Calculated properties

CdPb5S6 in Cmm2
functional: vdW-DF-cx
remark: doubtful: the gap is so narrow that the bands may be inverted
directionally averaged hole effective mass (harmonic mean): 0.263 m0

ordered SrZr₀.₅Hf₀.₅O₃ in I4/m, No. 87
functional: HSE06@PBE
calculated minimum vertical band gap: 5.831 eV

BiLi₃S₃ in R3c, No. 161, external pressure of 15 GPa
functional: DFT-PBEsol
volumetric strain: -24.43 %

MoN₂Ti in P3m1, No. 156
functional: DFT-PBE
a-axis length: 3.095 Å
c lattice constant: 5.793 Å
D_calc: 5.937 g/cm³
mean nearest-neighbor separation: 1.951 Å

WVS4 in P-6m2
functional: r²SCAN+rVV10
remark: doubtful: it includes the strain energy of another functional's geometry
formation energy per atom: -1.05 eV per atom

HfO₄W in Cmmm, No. 65
functional: DFT-PBE
average volume per atom: 12.2 Å^3/atom

CuBiSe2 in R-3m
functional: revPBE+D3(BJ)
calculated band gap Eg: 0.00 eV

Pt₂Si in P6₃/mmc, No. 194, external pressure of 12 GPa
functional: LAK
calculated band gap Eg: 0.00 eV

wurtzite InP in P63mc
functional: PBE+D3(BJ)
bulk modulus: 65 GPa
expt.: InP (zincblende, F-43m): bulk modulus = 71.1 GPa (ultrasonic)

In2NBr in P-6m2
functional: r²SCAN+rVV10
D_calc: 5.188 g/cm³
mean nearest-neighbor separation: 2.474 Å
a-axis length: 3.598 Å
average of the 3 shortest interatomic distances from the In site: 2.474 Å

Ge2SnSiO8 in Pm
functional: DFT-PBEsol
average volume per atom: 9.7 Å^3/atom

CsTlCl3 in Fm-3m
functional: DFT-PBE
directionally averaged hole effective mass (harmonic mean): 0.592 m0